shorted capacitor of wurtzite Al0.67Sc0.33N (0001) on Pt(111) and under Ti(0001), 8 cation planes thick, ordered alloy with zigzag chains of the rarer cation, fcc Pt and hcp Ti strained to fit the film, single domain, polarized away from the top interface, at the interface that the polarization points away from
functional: r2SCAN+rVV10
remark: not checked against measurements; an electrode reconstructed; an interface reacted
areal density of contacts between scandium in the film and titanium in the electrode: 21.7 per nm²
shortest Sc(film)–Ti(electrode) distance: 2.90 Å
average Sc(film)–Ti(electrode) contact distance: 3.25 Å